First-principles data

Q: What does DFT (PBEsol) give for Ru at the Rh Σ3 (111)[1-10] symmetric tilt GB (fcc) (1 solute atom per 0.75 nm²) (remark: the same calculation in r2SCAN missed its lab check)?
A: The min E_seg vs. substitutional solute in bulk Rh (E_seg < 0: segregation favored) is -0.02 eV.